PBEsol gives CaPb2Sb2 in P-3m1, no. 164 a lowest optical phonon at the zone centre (negative if imaginary) of 36.67 cm⁻¹.